Relaxed structures from a DFT study of SiH3N(CH3)2 adsorbed on Si-terminated MnP-type RhSi(011) (axes b < a < c) precovered with 3.8 CH2CHCH2 per nm²

They can include metastable forms and reference structures, such as a clean host or a free molecule. Learned potentials proposed many of the starting structures, and made any amorphous part.

A slab (C18H30Rh48Si48), relaxed in rev-vdW-DF2 with the first 48 atoms held:
144
Lattice="13.2151 0 0 -5.5688 11.9845 0 0 0 25" pbc="T T F"
Si 12.645 1.027 6
Si 5.431 1.414 6
Si 7.949 4.023 6
Si 0.735 4.41 6
Si 3.253 7.019 6
Si 9.255 7.406 6
Si -1.443 10.016 6
Si 4.559 10.403 6
Rh 10.353 0.718 6.726
Rh 1.421 2.201 6.726
Rh 5.657 3.714 6.726
Rh 9.94 5.197 6.726
Rh 0.961 6.71 6.726
Rh 5.244 8.194 6.726
Rh -3.735 9.707 6.726
Rh 0.548 11.19 6.726
Rh 3.475 0.243 6.992
Rh 7.711 1.756 6.992
Rh -1.221 3.239 6.992
Rh 3.015 4.752 6.992
Rh 7.298 6.235 6.992
Rh -1.681 7.748 6.992
Rh 2.602 9.231 6.992
Rh 6.838 10.744 6.992
Si 3.701 2.543 7.718
Si 9.702 2.93 7.718
Si -0.995 5.539 7.718
Si 5.006 5.926 7.718
Si 7.524 8.535 7.718
Si 0.31 8.922 7.718
Si 2.828 11.531 7.718
Si -4.386 11.918 7.718
Si 0.161 2.173 8.795
Si 6.162 2.559 8.795
Si 8.68 5.169 8.795
Si 1.466 5.556 8.795
Si 3.984 8.165 8.795
Si -3.23 8.552 8.795
Si -0.712 11.161 8.795
Si 5.289 11.548 8.795
Rh 6.848 0.35 9.521
Rh 11.084 1.863 9.521
Rh 2.152 3.346 9.521
Rh 6.388 4.859 9.521
Rh -2.544 6.343 9.521
Rh 1.692 7.856 9.521
Rh 5.975 9.339 9.521
Rh -3.004 10.852 9.521
Rh 4.235 1.397 9.721
Rh -0.448 4.41 9.722
Rh 3.738 5.932 9.701
Rh 8.066 7.401 9.744
Rh 3.371 10.406 9.725
Rh 7.565 11.921 9.696
Rh 8.45 2.955 9.765
Rh -0.948 8.94 9.754
Si 9.145 0.695 10.545
Si 1.948 1.079 10.465
Si 4.423 3.715 10.472
Si 10.476 4.081 10.458
Si -0.258 6.696 10.523
Si 5.782 7.062 10.471
Si 8.264 9.69 10.518
Si 1.083 10.069 10.456
Si 4.756 9.459 11.64
Si 5.601 0.425 11.699
Si 11.6 0.807 11.707
Si 0.953 3.446 11.68
Si 6.891 3.829 11.729
Si 9.422 6.437 11.716
Si 2.23 6.813 11.697
Si -2.545 9.779 11.7
Rh 3.268 0.185 12.226
Rh 7.686 1.562 12.188
Rh -1.411 3.17 12.164
Rh 3.028 4.602 12.165
Rh -1.709 7.533 12.201
Rh 2.407 9.177 12.174
Rh 6.853 10.605 12.153
Rh 7.081 6.189 12.258
Rh 0.643 1.174 12.379
Rh 9.138 4.129 12.441
Rh 4.476 7.157 12.371
Rh -0.29 10.085 12.412
Rh 4.964 2.615 12.454
Rh 0.323 5.609 12.56
Rh 8.758 8.573 12.653
Rh 4.13 11.573 12.679
Si 9.897 1.987 13.247
Si -1.976 5.284 13.219
Si 0.515 7.966 13.245
Si 1.786 11.309 13.203
Si 2.647 2.359 13.251
Si 5.167 4.965 13.298
Si 6.376 8.446 13.261
Si -4.226 11.037 13.272
H -2.523 8.781 14.57
C 0.016 10.106 14.679
H 6.458 2.572 14.81
C 9.525 4.143 14.757
H 9.122 6.926 14.839
C -3.574 9.014 14.77
C 8.76 7.945 14.909
H 3.545 9.529 14.907
C 4.533 10.001 14.923
H -1.029 10.385 14.854
C 9.668 2.673 15.04
H 8.539 4.58 14.958
C 0.372 8.68 15.033
C 5.696 9.089 14.999
C 1.016 11.175 14.971
C 4.601 11.375 15.011
C 2.187 2.773 15.109
H 0.046 3.227 15.133
C 10.712 5.003 15.052
C -3.898 10.446 15.08
H 6.102 0.156 15.177
C 1.036 3.696 15.168
C 1.103 5.051 15.179
C 5.368 5.134 15.214
H 2.064 5.57 15.219
H 5.57 11.853 15.183
H 0.209 5.657 15.334
H 6.255 5.784 15.346
H 3.724 11.937 15.334
H 8.737 2.246 15.445
H 3.099 3.207 15.545
H 4.512 5.766 15.522
H 7.827 8.071 15.453
H 6.535 9.613 15.48
H 1.965 1.815 15.606
H -1.716 4.464 15.599
H -2.729 5.934 15.588
H -0.443 8.172 15.575
H 5.431 8.205 15.603
H 1.303 8.6 15.617
H -3.065 10.983 15.56
H 10.509 2.448 15.716
H -4.799 10.551 15.704
C 6.051 2.773 15.81
H 1.726 10.924 15.776
C 5.482 3.943 16.116
H 6.123 1.974 16.551
H 5.084 4.073 17.131

A slab (C18H30Rh48Si48), relaxed in rev-vdW-DF2 with the first 48 atoms held:
144
Lattice="13.2151 0 0 -5.5688 11.9845 0 0 0 25" pbc="T T F"
Si 12.645 1.027 6
Si 5.431 1.414 6
Si 7.949 4.023 6
Si 0.735 4.41 6
Si 3.253 7.019 6
Si 9.255 7.406 6
Si -1.443 10.016 6
Si 4.559 10.403 6
Rh 10.353 0.718 6.726
Rh 1.421 2.201 6.726
Rh 5.657 3.714 6.726
Rh 9.94 5.197 6.726
Rh 0.961 6.71 6.726
Rh 5.244 8.194 6.726
Rh -3.735 9.707 6.726
Rh 0.548 11.19 6.726
Rh 3.475 0.243 6.992
Rh 7.711 1.756 6.992
Rh -1.221 3.239 6.992
Rh 3.015 4.752 6.992
Rh 7.298 6.235 6.992
Rh -1.681 7.748 6.992
Rh 2.602 9.231 6.992
Rh 6.838 10.744 6.992
Si 3.701 2.543 7.718
Si 9.702 2.93 7.718
Si -0.995 5.539 7.718
Si 5.006 5.926 7.718
Si 7.524 8.535 7.718
Si 0.31 8.922 7.718
Si 2.828 11.531 7.718
Si -4.386 11.918 7.718
Si 0.161 2.173 8.795
Si 6.162 2.559 8.795
Si 8.68 5.169 8.795
Si 1.466 5.556 8.795
Si 3.984 8.165 8.795
Si -3.23 8.552 8.795
Si -0.712 11.161 8.795
Si 5.289 11.548 8.795
Rh 6.848 0.35 9.521
Rh 11.084 1.863 9.521
Rh 2.152 3.346 9.521
Rh 6.388 4.859 9.521
Rh -2.544 6.343 9.521
Rh 1.692 7.856 9.521
Rh 5.975 9.339 9.521
Rh -3.004 10.852 9.521
Rh 4.234 1.394 9.717
Rh 3.744 5.919 9.701
Rh 8.059 7.386 9.715
Rh -0.948 8.929 9.723
Rh 3.374 10.401 9.746
Rh 7.563 11.925 9.71
Rh 8.459 2.97 9.754
Rh -0.454 4.414 9.768
Si 5.762 7.076 10.448
Si 9.103 0.742 10.454
Si 1.938 1.078 10.485
Si 4.449 3.668 10.493
Si 10.466 4.077 10.549
Si -0.261 6.706 10.526
Si 8.248 9.715 10.456
Si 1.05 10.078 10.495
Si 5.639 0.448 11.709
Si 11.644 0.816 11.701
Si 0.902 3.396 11.7
Si 6.976 3.738 11.655
Si 9.489 6.387 11.673
Si 2.206 6.77 11.659
Si 4.789 9.364 11.684
Si -2.436 9.822 11.709
Rh 2.99 4.532 12.137
Rh 3.303 0.199 12.213
Rh 7.724 1.524 12.194
Rh 7.104 6.152 12.189
Rh -1.643 7.6 12.213
Rh 2.421 9.135 12.176
Rh 6.856 10.558 12.183
Rh -1.431 3.16 12.291
Rh 4.477 7.133 12.396
Rh 8.832 8.567 12.386
Rh 4.13 11.501 12.405
Rh 0.673 1.128 12.453
Rh -0.184 10.162 12.498
Rh 9.155 4.12 12.62
Rh 0.306 5.543 12.613
Rh 5.011 2.613 12.661
Si 5.158 4.969 12.947
Si 9.902 1.887 13.25
Si 6.552 8.324 13.233
Si 1.866 11.284 13.242
Si 2.651 2.312 13.283
Si -1.987 5.422 13.286
Si 0.538 7.994 13.277
Si -4.18 10.9 13.265
H 2.336 5.768 14.493
H 7.63 5.661 14.623
H 5.175 0.627 14.716
H 0.814 3.831 14.745
C 8.069 4.661 14.664
C 1.278 5.945 14.717
C 4.054 11.712 14.685
C 5.454 1.679 14.811
H 7.377 3.829 14.802
C 0.438 4.846 14.848
H 4.783 10.9 14.791
C 10.114 1.095 15.013
H 6.515 1.882 14.956
C 9.416 4.528 14.952
C 10.373 5.667 15.008
H 9.852 6.637 14.958
C 2.633 11.359 15.027
C 4.52 2.648 15.111
C 0.89 7.349 15.063
H 11.19 1.117 15.248
C 3.038 2.451 15.177
C 6.302 8.37 15.167
C -3.88 10.646 15.177
H 9.789 3.573 15.326
H 4.114 8.31 15.311
H 4.891 3.633 15.41
H -0.491 4.942 15.404
H -1.942 8.645 15.373
H -4.319 9.673 15.444
H 6.348 9.432 15.463
H 2.554 10.353 15.468
C -2.437 10.711 15.505
C 5.019 7.739 15.557
H 1.69 7.904 15.576
H 7.166 7.854 15.622
C -1.594 9.666 15.552
H 7.718 0.109 15.691
H 2.746 1.529 15.699
H 2.548 3.302 15.666
H -0.026 7.379 15.671
H -4.455 11.44 15.684
H -2.021 11.706 15.68
H 9.539 1.586 15.816
H -0.538 9.802 15.794
H -2.207 5.649 15.906
C 4.881 6.524 16.115
H 3.898 6.111 16.347
H 5.753 5.924 16.393

A slab (C18H30Rh48Si48), relaxed in rev-vdW-DF2 with the first 48 atoms held:
144
Lattice="13.2151 0 0 -5.5688 11.9845 0 0 0 25" pbc="T T F"
Si 12.645 1.027 6
Si 5.431 1.414 6
Si 7.949 4.023 6
Si 0.735 4.41 6
Si 3.253 7.019 6
Si 9.255 7.406 6
Si -1.443 10.016 6
Si 4.559 10.403 6
Rh 10.353 0.718 6.726
Rh 1.421 2.201 6.726
Rh 5.657 3.714 6.726
Rh 9.94 5.197 6.726
Rh 0.961 6.71 6.726
Rh 5.244 8.194 6.726
Rh -3.735 9.707 6.726
Rh 0.548 11.19 6.726
Rh 3.475 0.243 6.992
Rh 7.711 1.756 6.992
Rh -1.221 3.239 6.992
Rh 3.015 4.752 6.992
Rh 7.298 6.235 6.992
Rh -1.681 7.748 6.992
Rh 2.602 9.231 6.992
Rh 6.838 10.744 6.992
Si 3.701 2.543 7.718
Si 9.702 2.93 7.718
Si -0.995 5.539 7.718
Si 5.006 5.926 7.718
Si 7.524 8.535 7.718
Si 0.31 8.922 7.718
Si 2.828 11.531 7.718
Si -4.386 11.918 7.718
Si 0.161 2.173 8.795
Si 6.162 2.559 8.795
Si 8.68 5.169 8.795
Si 1.466 5.556 8.795
Si 3.984 8.165 8.795
Si -3.23 8.552 8.795
Si -0.712 11.161 8.795
Si 5.289 11.548 8.795
Rh 6.848 0.35 9.521
Rh 11.084 1.863 9.521
Rh 2.152 3.346 9.521
Rh 6.388 4.859 9.521
Rh -2.544 6.343 9.521
Rh 1.692 7.856 9.521
Rh 5.975 9.339 9.521
Rh -3.004 10.852 9.521
Rh 4.237 1.396 9.714
Rh -0.448 4.411 9.722
Rh 3.737 5.93 9.697
Rh 8.06 7.388 9.714
Rh 3.376 10.403 9.722
Rh 7.56 11.923 9.697
Rh 8.446 2.95 9.758
Rh -0.946 8.942 9.758
Si 9.138 0.698 10.538
Si 1.949 1.08 10.461
Si 4.423 3.712 10.475
Si 10.481 4.076 10.457
Si -0.253 6.691 10.537
Si 5.771 7.072 10.461
Si 8.246 9.705 10.474
Si 1.089 10.068 10.457
Si 5.614 0.432 11.709
Si 11.617 0.821 11.707
Si 0.95 3.452 11.674
Si 6.883 3.815 11.729
Si 9.437 6.423 11.708
Si 2.225 6.813 11.707
Si 4.774 9.445 11.675
Si -2.509 9.808 11.728
Rh 3.278 0.199 12.216
Rh 7.687 1.562 12.204
Rh -1.403 3.183 12.176
Rh 3.028 4.606 12.159
Rh 7.102 6.192 12.215
Rh -1.705 7.554 12.204
Rh 2.42 9.176 12.175
Rh 6.851 10.598 12.158
Rh 0.658 1.158 12.374
Rh 9.127 4.105 12.421
Rh 4.481 7.151 12.374
Rh -0.265 10.098 12.421
Rh 4.959 2.618 12.463
Rh 8.783 8.61 12.461
Rh 0.316 5.607 12.609
Rh 4.139 11.599 12.609
Si 2.628 2.377 13.249
Si -2.01 5.308 13.216
Si 6.453 8.369 13.249
Si 1.813 11.3 13.216
Si 9.91 1.982 13.252
Si 5.173 4.969 13.292
Si 0.518 7.974 13.251
Si -4.218 10.96 13.292
C 9.443 4.111 14.71
C 0.052 10.103 14.71
H 6.619 2.586 14.919
H 8.39 4.383 14.852
H -2.765 8.582 14.899
H -1.001 10.375 14.853
C 9.788 2.685 15.046
C 10.444 5.174 14.993
C 0.398 8.677 15.046
C 1.053 11.167 14.993
C 2.117 2.9 15.075
H -0.034 3.321 15.08
C 0.952 3.802 15.096
C 0.995 5.165 15.102
C 5.949 8.894 15.077
H 3.797 9.309 15.083
C 4.782 9.793 15.1
C 4.82 11.156 15.106
H 6.148 0.152 15.201
C 5.418 5.108 15.208
H 1.951 5.691 15.175
H 9.971 6.143 15.201
C -3.982 11.096 15.21
H 5.773 11.686 15.18
H 6.388 5.63 15.314
H 0.096 5.743 15.321
H -3.026 11.64 15.323
H 3.919 11.731 15.323
H 3.017 3.377 15.489
H 4.656 5.84 15.535
H 6.85 9.375 15.486
H -4.762 11.809 15.537
H 1.911 1.973 15.632
H 8.969 2.185 15.588
H 10.727 2.589 15.615
H 5.748 7.968 15.637
H -0.419 8.177 15.59
H 1.338 8.582 15.612
C 6.031 2.741 15.832
H -2.046 4.92 15.783
C -3.338 8.733 15.821
H 1.778 10.912 15.783
C 5.386 3.888 16.074
C -3.988 9.875 16.074
H 5.986 1.914 16.544
H -3.363 7.907 16.535
H 4.801 3.965 16.999
H -4.557 9.946 17.01

A slab (C18H30Rh48Si48), relaxed in rev-vdW-DF2 with the first 48 atoms held:
144
Lattice="13.2151 0 0 -5.5688 11.9845 0 0 0 25" pbc="T T F"
Si 12.645 1.027 6
Si 5.431 1.414 6
Si 7.949 4.023 6
Si 0.735 4.41 6
Si 3.253 7.019 6
Si 9.255 7.406 6
Si -1.443 10.016 6
Si 4.559 10.403 6
Rh 10.353 0.718 6.726
Rh 1.421 2.201 6.726
Rh 5.657 3.714 6.726
Rh 9.94 5.197 6.726
Rh 0.961 6.71 6.726
Rh 5.244 8.194 6.726
Rh -3.735 9.707 6.726
Rh 0.548 11.19 6.726
Rh 3.475 0.243 6.992
Rh 7.711 1.756 6.992
Rh -1.221 3.239 6.992
Rh 3.015 4.752 6.992
Rh 7.298 6.235 6.992
Rh -1.681 7.748 6.992
Rh 2.602 9.231 6.992
Rh 6.838 10.744 6.992
Si 3.701 2.543 7.718
Si 9.702 2.93 7.718
Si -0.995 5.539 7.718
Si 5.006 5.926 7.718
Si 7.524 8.535 7.718
Si 0.31 8.922 7.718
Si 2.828 11.531 7.718
Si -4.386 11.918 7.718
Si 0.161 2.173 8.795
Si 6.162 2.559 8.795
Si 8.68 5.169 8.795
Si 1.466 5.556 8.795
Si 3.984 8.165 8.795
Si -3.23 8.552 8.795
Si -0.712 11.161 8.795
Si 5.289 11.548 8.795
Rh 6.848 0.35 9.521
Rh 11.084 1.863 9.521
Rh 2.152 3.346 9.521
Rh 6.388 4.859 9.521
Rh -2.544 6.343 9.521
Rh 1.692 7.856 9.521
Rh 5.975 9.339 9.521
Rh -3.004 10.852 9.521
Rh 4.243 1.414 9.748
Rh 8.448 2.958 9.736
Rh -0.471 4.393 9.719
Rh 8.058 7.384 9.708
Rh -0.947 8.923 9.712
Rh 7.568 11.927 9.718
Rh 3.766 5.954 9.784
Rh 3.369 10.405 9.757
Si 8.254 9.706 10.441
Si 9.102 0.741 10.452
Si 1.914 1.067 10.513
Si 4.447 3.706 10.506
Si 10.433 4.098 10.515
Si -0.274 6.713 10.455
Si 5.773 7.078 10.496
Si 1.016 10.078 10.556
Si 0.881 3.389 11.626
Si 5.653 0.335 11.689
Si 11.669 0.807 11.69
Si 6.935 3.77 11.683
Si 9.488 6.37 11.674
Si 2.278 6.753 11.691
Si 4.79 9.341 11.674
Si -2.371 9.779 11.679
Rh 3.29 0.126 12.225
Rh 7.723 1.524 12.186
Rh -1.43 3.169 12.208
Rh 3.016 4.506 12.234
Rh 7.107 6.15 12.193
Rh -1.651 7.551 12.183
Rh 2.414 9.12 12.186
Rh 6.862 10.54 12.16
Rh 0.333 5.564 12.399
Rh 8.865 8.563 12.379
Rh 4.162 11.508 12.406
Rh 5.021 2.491 12.536
Rh 0.663 1.113 12.628
Rh 9.153 4.15 12.571
Rh 4.484 7.096 12.57
Rh -0.159 10.126 12.733
Si 2.699 2.307 12.95
Si 9.89 1.953 13.225
Si 6.641 8.327 13.207
Si -4.144 10.834 13.247
Si 5.22 4.916 13.258
Si -1.879 5.327 13.253
Si 0.534 7.841 13.263
Si 1.919 11.293 13.264
H 6.776 2.6 14.605
H 8.987 6.407 14.588
H 3.311 8.753 14.633
H 5.298 0.655 14.72
C 3.676 7.728 14.718
H -2.133 9.232 14.65
C 4.112 11.812 14.665
C 4.891 1.661 14.834
C 5.704 2.773 14.752
H 7.519 4.552 14.786
C -1.323 9.949 14.809
H 6.809 11.897 14.827
C 0.495 1.58 14.94
H -0.292 2.336 14.903
C 8.574 4.363 14.926
C 9.417 5.444 14.889
H 2.931 6.947 14.868
H 4.86 11.036 14.866
C 0.2 0.229 14.95
C 10.083 1.23 14.996
C 4.992 7.468 15.036
H -1.611 10.98 14.998
C 2.699 11.432 15.034
C 5.262 4.169 15.063
C -2.352 5.428 15.133
C 6.111 8.436 15.065
C -0.056 9.529 15.14
C -4.369 11.128 15.149
C 0.394 8.102 15.168
H 11.12 1.331 15.34
H 3.899 1.736 15.287
H 1.454 1.923 15.34
H 5.803 9.459 15.324
H 8.874 3.44 15.416
H 4.216 4.181 15.416
H 5.238 6.459 15.358
H 0.639 10.277 15.521
H -1.979 6.344 15.606
H -0.365 7.429 15.589
H 2.669 10.461 15.551
H 7.777 0.205 15.67
H -1.996 4.529 15.656
H 1.326 7.977 15.73
H 6.928 8.118 15.729
H 8.437 10.255 15.675
H -3.459 11.482 15.652
H 9.424 1.681 15.754
H 5.897 4.65 15.823

A slab (C20H39NRh48Si49), relaxed in rev-vdW-DF2 with the first 48 atoms held:
157
Lattice="13.2151 0 0 -5.5688 11.9845 0 0 0 27.5" pbc="T T F"
Si 12.645 1.027 6
Si 5.431 1.414 6
Si 7.949 4.023 6
Si 0.735 4.41 6
Si 3.253 7.019 6
Si 9.255 7.406 6
Si -1.443 10.016 6
Si 4.559 10.403 6
Rh 10.353 0.718 6.726
Rh 1.421 2.201 6.726
Rh 5.657 3.714 6.726
Rh 9.94 5.197 6.726
Rh 0.961 6.71 6.726
Rh 5.244 8.194 6.726
Rh -3.735 9.707 6.726
Rh 0.548 11.19 6.726
Rh 3.475 0.243 6.992
Rh 7.711 1.756 6.992
Rh -1.221 3.239 6.992
Rh 3.015 4.752 6.992
Rh 7.298 6.235 6.992
Rh -1.681 7.748 6.992
Rh 2.602 9.231 6.992
Rh 6.838 10.744 6.992
Si 3.701 2.543 7.718
Si 9.702 2.93 7.718
Si -0.995 5.539 7.718
Si 5.006 5.926 7.718
Si 7.524 8.535 7.718
Si 0.31 8.922 7.718
Si 2.828 11.531 7.718
Si -4.386 11.918 7.718
Si 0.161 2.173 8.795
Si 6.162 2.559 8.795
Si 8.68 5.169 8.795
Si 1.466 5.556 8.795
Si 3.984 8.165 8.795
Si -3.23 8.552 8.795
Si -0.712 11.161 8.795
Si 5.289 11.548 8.795
Rh 6.848 0.35 9.521
Rh 11.084 1.863 9.521
Rh 2.152 3.346 9.521
Rh 6.388 4.859 9.521
Rh -2.544 6.343 9.521
Rh 1.692 7.856 9.521
Rh 5.975 9.339 9.521
Rh -3.004 10.852 9.521
Rh 4.236 1.403 9.723
Rh 3.756 5.94 9.745
Rh 8.066 7.389 9.706
Rh -0.949 8.929 9.719
Rh 3.376 10.402 9.744
Rh 7.564 11.925 9.716
Rh 8.455 2.977 9.755
Rh -0.453 4.415 9.768
Si 5.789 7.062 10.445
Si 9.095 0.75 10.454
Si 1.944 1.079 10.483
Si 4.463 3.674 10.532
Si 10.466 4.076 10.54
Si -0.269 6.706 10.516
Si 8.252 9.716 10.455
Si 1.057 10.08 10.47
Si 5.628 0.466 11.708
Si 11.632 0.81 11.701
Si 0.896 3.394 11.702
Si 6.912 3.765 11.703
Si 9.473 6.38 11.666
Si 2.178 6.741 11.655
Si 4.767 9.359 11.669
Si -2.452 9.823 11.72
Rh 2.99 4.509 12.144
Rh 3.295 0.188 12.211
Rh 7.712 1.536 12.195
Rh 7.093 6.146 12.174
Rh -1.662 7.598 12.194
Rh 2.399 9.12 12.159
Rh 6.835 10.544 12.176
Rh -1.441 3.155 12.282
Rh 0.66 1.122 12.434
Rh 4.418 7.105 12.394
Rh 8.832 8.567 12.385
Rh -0.194 10.167 12.447
Rh 4.12 11.499 12.399
Rh 9.139 4.116 12.598
Rh 0.288 5.539 12.606
Rh 5.008 2.623 12.707
Si 9.888 1.89 13.242
Si 6.567 8.302 13.172
Si 1.851 11.276 13.22
Si 2.644 2.295 13.292
Si 5.123 4.994 13.253
Si -2.001 5.415 13.269
Si 0.488 8.015 13.261
Si -4.199 10.9 13.275
H 2.278 5.871 14.467
H 5.183 0.506 14.626
C 8.092 4.666 14.647
H 7.67 5.673 14.596
H 0.915 3.858 14.736
C 1.219 5.993 14.712
C 4.728 7.264 14.655
C 4.047 11.719 14.669
C 5.454 1.557 14.751
H 7.39 3.842 14.785
C 0.457 4.839 14.843
H 4.799 10.932 14.788
H 6.51 1.761 14.933
C 9.435 4.527 14.949
H 3.736 7.683 14.856
C 10.069 1.113 15.011
C 10.394 5.661 15.003
C 4.906 5.809 15.013
H 9.886 6.638 14.965
C 5.873 8.183 14.961
C 2.632 11.329 15.001
C 4.511 2.501 15.104
C 0.774 7.38 15.057
C 3.034 2.27 15.185
C -4.078 10.768 15.203
H 11.135 1.156 15.287
H 9.803 3.569 15.318
H 5.553 9.175 15.314
H -0.481 4.86 15.389
H 2.574 10.308 15.412
H 4.877 3.454 15.483
H 3.995 5.394 15.473
H 8.352 10.072 15.541
H -1.907 11.032 15.459
H 2.787 1.287 15.61
H -0.187 7.391 15.592
H 1.524 7.948 15.629
H -4.35 11.78 15.561
H 7.703 0.046 15.689
H 5.755 5.644 15.699
H 6.601 7.766 15.676
C -2.74 10.361 15.706
H 9.456 1.593 15.792
H 2.535 3.05 15.776
H -2.167 5.632 15.885
C -2.475 9.243 16.391
H -3.264 8.535 16.66
H -1.46 9.005 16.716
H 6.586 3.702 17.361
H -0.08 11.967 17.468
H 7.093 2.018 17.657
H 4.299 4.381 17.926
H 3.213 0.675 18.149
C 6.495 2.849 18.062
N 5.107 2.453 18.203
Si 4.674 0.793 18.423
H 3.187 3.189 18.649
C 4.232 3.529 18.63
H 6.953 3.163 19.022
H 4.486 3.915 19.638
H 4.93 0.25 19.801

A slab (C20H39NRh48Si49), relaxed in rev-vdW-DF2 with the first 48 atoms held:
157
Lattice="13.2151 0 0 -5.5688 11.9845 0 0 0 27.5" pbc="T T F"
Si 12.645 1.027 6
Si 5.431 1.414 6
Si 7.949 4.023 6
Si 0.735 4.41 6
Si 3.253 7.019 6
Si 9.255 7.406 6
Si -1.443 10.016 6
Si 4.559 10.403 6
Rh 10.353 0.718 6.726
Rh 1.421 2.201 6.726
Rh 5.657 3.714 6.726
Rh 9.94 5.197 6.726
Rh 0.961 6.71 6.726
Rh 5.244 8.194 6.726
Rh -3.735 9.707 6.726
Rh 0.548 11.19 6.726
Rh 3.475 0.243 6.992
Rh 7.711 1.756 6.992
Rh -1.221 3.239 6.992
Rh 3.015 4.752 6.992
Rh 7.298 6.235 6.992
Rh -1.681 7.748 6.992
Rh 2.602 9.231 6.992
Rh 6.838 10.744 6.992
Si 3.701 2.543 7.718
Si 9.702 2.93 7.718
Si -0.995 5.539 7.718
Si 5.006 5.926 7.718
Si 7.524 8.535 7.718
Si 0.31 8.922 7.718
Si 2.828 11.531 7.718
Si -4.386 11.918 7.718
Si 0.161 2.173 8.795
Si 6.162 2.559 8.795
Si 8.68 5.169 8.795
Si 1.466 5.556 8.795
Si 3.984 8.165 8.795
Si -3.23 8.552 8.795
Si -0.712 11.161 8.795
Si 5.289 11.548 8.795
Rh 6.848 0.35 9.521
Rh 11.084 1.863 9.521
Rh 2.152 3.346 9.521
Rh 6.388 4.859 9.521
Rh -2.544 6.343 9.521
Rh 1.692 7.856 9.521
Rh 5.975 9.339 9.521
Rh -3.004 10.852 9.521
Rh 4.236 1.4 9.721
Rh 3.743 5.918 9.707
Rh 8.057 7.385 9.718
Rh -0.948 8.929 9.725
Rh 3.377 10.401 9.743
Rh 7.558 11.921 9.707
Rh 8.46 2.972 9.757
Rh -0.455 4.415 9.767
Si 9.102 0.742 10.457
Si 1.937 1.075 10.472
Si 4.444 3.675 10.498
Si 10.469 4.078 10.543
Si -0.256 6.704 10.529
Si 5.763 7.076 10.451
Si 8.246 9.712 10.46
Si 1.064 10.075 10.472
Si 5.638 0.447 11.707
Si 11.631 0.811 11.702
Si 0.895 3.404 11.691
Si 6.969 3.733 11.656
Si 9.486 6.388 11.673
Si 2.206 6.774 11.668
Si 4.782 9.366 11.687
Si -2.451 9.813 11.717
Rh 3.294 0.177 12.198
Rh 7.717 1.526 12.195
Rh 2.99 4.531 12.162
Rh 7.1 6.143 12.195
Rh -1.651 7.596 12.205
Rh 2.416 9.138 12.174
Rh 6.846 10.555 12.181
Rh -1.431 3.16 12.285
Rh 0.666 1.125 12.428
Rh 4.477 7.131 12.393
Rh 8.82 8.566 12.396
Rh 4.117 11.502 12.411
Rh -0.191 10.164 12.451
Rh 5.001 2.586 12.622
Rh 9.155 4.124 12.606
Rh 0.316 5.552 12.622
Si 5.154 4.959 12.959
Si 6.539 8.322 13.237
Si 1.839 11.294 13.242
Si 9.893 1.891 13.251
Si 2.628 2.31 13.265
Si -1.971 5.411 13.279
Si 0.512 8.02 13.274
Si -4.192 10.903 13.277
H 2.343 5.925 14.516
C 8.105 4.746 14.632
H 7.708 5.765 14.601
C 1.276 6.028 14.747
C 4.027 11.725 14.692
H 0.993 3.893 14.774
H 7.388 3.943 14.775
H 4.749 10.906 14.793
H 4.356 0.629 14.884
C 9.441 4.557 14.942
C 0.523 4.869 14.87
C 10.093 1.105 15.02
C 4.309 1.715 15.017
H 6.447 1.93 14.964
C 5.481 2.436 14.995
C 10.437 5.655 15.017
H 9.967 6.651 15.011
C 2.601 11.385 15.025
C 0.807 7.411 15.078
C 2.966 2.332 15.179
C 6.279 8.357 15.172
H -1.811 10.294 15.231
C -3.962 10.787 15.194
H 11.167 1.124 15.265
H 9.764 3.586 15.318
H 4.1 8.165 15.334
H 5.471 3.461 15.371
H -0.421 4.884 15.407
H 6.251 9.422 15.458
H 2.511 10.384 15.477
H -3.869 11.836 15.525
H 3.023 3.358 15.567
H -0.149 7.41 15.623
C 5.04 7.648 15.572
H 7.18 7.908 15.627
H 1.555 7.999 15.63
C -2.785 9.991 15.64
H 8.322 10.387 15.628
H 7.696 0.154 15.675
H 9.506 1.602 15.809
H 2.266 1.732 15.773
H -2.122 5.575 15.894
C 4.979 6.425 16.125
H 5.885 5.874 16.392
H 4.022 5.954 16.362
C -2.836 8.938 16.465
H -1.934 8.392 16.749
H -3.78 8.591 16.895
H 6.73 3.613 17.611
H 0.702 11.653 17.566
H 5.543 1.276 17.799
H 9.157 3.315 17.904
H 3.128 11.369 17.901
N 7.637 1.202 18.058
C 6.318 0.591 18.173
H 9.687 0.793 18.352
Si 7.8 2.901 18.368
C 8.707 0.314 18.497
H 6.067 0.314 19.217
H 8.615 0.03 19.565
H 7.675 3.285 19.817
